First-principles data

RPBE at r2SCAN's lattice gives C substituting for O in β-Ga₂O₃ in C2/m, #12 (-1 charge state, 3-fold coordinated O site, Cs symmetry) an average C–Ga bond length over 3 bonds to the defect C of 1.876 Å.

r²SCAN gives oxygen vacancy (V_O) in amorphous indium gallium oxide with In:Ga = 3:1 (E_F at the CBM, referenced to ½O₂) (remark: a learned potential made the glass; not checked against measurements) a standard deviation of the defect formation energy across sites (q = +2) of 0.54 eV.

PBE0-D3(BJ)//ωB97X-D3(BJ) gives the gas-phase dissociation YFCl2 → YCl2 + F (remark: not checked against measurements) a 0 K bond dissociation energy of 6.63 eV.

r2SCAN+rVV10 gives cation-deficient wurtzite Al₀.₇₅Sc₀.₂₅N with 2.08% of cation sites vacant to compensate Hf on 6.25% of cation sites ((0001) film, +1% biaxial strain, one Al₃₂Sc₁₂Hf₃N₄₈ SQS, single-domain) (remark: not checked against measurements) an e33 piezoelectric coefficient of 2.97 C m⁻², an e31 piezoelectric coefficient of -0.65 C m⁻², an e15 piezoelectric coefficient of -0.15 C m⁻² and a clamped-film piezoelectric coefficient e31,f of -2.53 C m⁻².

LDA predicts that (Y + F)-doped rutile TiO₂ (8-f.u. cell, 2 Ti replaced with Y, 2 O replaced with F) (most stable ordering identified (P1), optimized at zero stress, undistorted rutile axes labeled so that a ≤ b) (remark: the same calculation in PBEsol on the r2SCAN+rVV10 structure missed its lab check; the rutile cell is partly reconstructed) has an optical dielectric constant along the a axis of 4.97, a high-frequency dielectric constant along b of 5.18 and an optical permittivity ε_∞ along c of 5.94.

optB88-vdW//rev-vdW-DF2 predicts that the elementary step *Si₃H₈ + *Cl → *SiH₃SiH₂SiH₂ + *HCl on the Si-terminated (011) surface of IrSi (b < a < c setting) (remark: not checked against measurements; an adsorbate has partly split) has a ΔE of reaction with adsorbates at infinite separation of -0.52 eV.

ωB97M-V//ωB97X-D3(BJ) predicts that the gas-phase dissociative ionization e⁻ + hmds → (CH3)2SiNSi(CH3)3⁺ + CH3 + 2 e⁻ (parent molecule: bis(trimethylsilyl)aminyl radical) (remark: not checked against measurements) has a thermochemical threshold at 0 K of 9.37 eV.

r²SCAN predicts that an O atom (bonded to 2 In and 2 Zn; 2.57 Å from the defect) at an O vacancy (charge +2; the missing O was bonded to 4 In; nearest metals In at 2.1 Å, In at 2.2 Å, In at 2.4 Å, In at 2.8 Å and Zn at 3.0 Å) in In-Zn-O in the amorphous phase (In:Zn at. ratio 1:2) (remark: such values missed their lab check; a learned potential made the glass; includes a lasting rearrangement of the glass) has a ¹⁷O quadrupolar coupling constant C_Q of 3.65 MHz and a quadrupole asymmetry parameter η of 0.40.

GGA-PBEsol gives the band of the Ge-H stretch of GeH bonded to three Ge (8 modes per cell) on H-passivated Ge(100)-2×1 surface made up of H–Ge–Ge–H dimers (1.3 nm² per periodic cell) (remark: not checked against measurements; rough, from few k-points) an I_IR per cell (in-plane, x + y) of 300 km/mol.

harmonic transition-state theory on r2SCAN+rVV10//rev-vdW-DF2 gives the reaction Ru(acac)2(CO)2* → Ru(acac)2(CO)* + CO* on Ru(0001) precovered with 1.3 acac per nm² (1.59 nm² cell, acac: acetylacetonate) (remark: the same calculation in rev-vdW-DF2 missed its lab check on clean surfaces' barriers; may be too fast, as any rise to the separated fragments isn't counted) a base-10 logarithm of the forward reaction rate constant in s⁻¹ at 200 °C of 8.2, a base-10 logarithm of the forward reaction rate constant in s⁻¹ at 300 °C of 9.0 and a base-10 logarithm of the forward reaction rate constant in s⁻¹ at 400 °C of 9.6.

LC-ωPBE-D3(BJ)/SMD//B3LYP-D4 with no outer waters predicts that the aqueous conversion of [Ru(C3H6NO2)(H2O)4]²⁺ (octahedral, doublet, ligand bound by 1 amine N and 1 carboxyl O) to [Ru(C3H7NO2)(OH)(H2O)4]²⁺ (octahedral, doublet, ligand bound by 1 carboxyl O, protonated at amine N) (balanced by liquid water; ligand, in any protonation state: L-alaninate) (remark: not checked against measurements) has a standard Gibbs energy change at 25 °C of 31.3 kJ/mol.

r2SCAN+rVV10//rev-vdW-DF2 predicts that CNH* dissociation to CN* + H* on the CoAl(110) surface exposing both Al and Co (remark: the same calculation in rev-vdW-DF2 missed its lab check; the slab's lower magnetic state isn't used) has a transition-state energy relative to the adsorbed reactant of 0.67 eV.

PBEsol at r2SCAN's lattice predicts that Al substituting for La in A-La₂O₃ (charge 0, C3 but nearly C3v symmetry, local vibrational mode: the 2nd highest of 3, mostly of atoms other than the defect's Al) (remark: its lab check passed, but had no case like this) has a harmonic vibrational wavenumber of 635 1/cm.

rev-vdW-DF2 predicts that Ag in place of one Mo atom 0.6 Å below the Si-terminated Mo3Si(110) surface has a Δz of Ag from the topmost clean-surface atoms (positive outward) of -0.15 Å, an Ag offset from the lattice site of 0.45 Å, an Ag–Si nearest-neighbour distance of 2.57 Å, an Ag–Mo nearest-neighbour distance of 2.90 Å, a net charge on silver (Bader partitioning) of -0.15 e and a largest atomic displacement in the host lattice of 0.06 Å.

scalar-relativistic ωB97M-V gives an isolated system of one neutral lithium atom and one neutral rhodium atom (lowest electronic state found, relative to the separated-atom limit) (remark: not checked against measurements) an interaction energy at a separation of 1.4 Å of 2.284 eV, an interaction energy at a separation of 1.5 Å of 1.223 eV, an interaction energy at a separation of 1.6 Å of 0.261 eV, an interaction energy at a separation of 1.8 Å of -0.854 eV and an interaction energy at a separation of 2 Å of -1.385 eV.

rev-vdW-DF2//r2SCAN+rVV10 predicts that the reaction OH* + H2 → H* + H2O on amorphous WO₃ with 4.1 OH/nm² (model of the native oxide on W) (in-plane cell area 1.46 nm²) (remark: r2SCAN+rVV10 missed its lab check on barriers; from a constrained structure, not a true saddle; one patch of a glass that a learned potential made) has an activation energy E_a referenced to the adsorbed state of 1.65 eV and a saddle-point energy relative to the isolated reactants of 1.56 eV.